Computed values

We ran mBEEF on the Rh7Pt2(0001) surface in No. 162 (19.8 Å thick film) (remark: doubtful: it includes the strain energy of another functional's geometry) and found that its surface energy is 2.20 J/m2.